Computed values

Formula  Space group  Functional  Result
Zn4CdTe4Se  #44  r2SCAN with spin-orbit coupling  share of Rashba's pattern in the conduction edge's spins in r2SCAN 0.00 %; valley splitting of the valence edge in r2SCAN 0.000 meV
MgCu2SiSe4  #31  r2SCAN with spin-orbit coupling  share of Rashba's pattern in the conduction edge's spins in r2SCAN 0.00 %; valley splitting of the valence edge in r2SCAN 0.000 meV
Zn4TeSe3  R3m  r2SCAN with spin-orbit coupling  share of Rashba's pattern in the conduction edge's spins in r2SCAN 100 %; share of the conduction edge's spins on one axis in r2SCAN 50 %; overall share of the conduction edge's spins on one axis in r2SCAN 50 %; valley splitting of the valence edge in r2SCAN 0.000 meV
TaLiO2  #194  r2SCAN with spin-orbit coupling  share of Rashba's pattern in the conduction edge's spins in r2SCAN 0.00 %; valley splitting of the valence edge in r2SCAN 0.000 meV
HfCaN2  #166  r2SCAN with spin-orbit coupling  share of Rashba's pattern in the conduction edge's spins in r2SCAN 0.00 %; valley splitting of the valence edge in r2SCAN 0.000 meV
In2Se2S  R3m  r2SCAN with spin-orbit coupling  share of Rashba's pattern in the conduction edge's spins in r2SCAN 100 %; share of the conduction edge's spins on one axis in r2SCAN 50 %; overall share of the conduction edge's spins on one axis in r2SCAN 50 %; valley splitting of the valence edge in r2SCAN 0.000 meV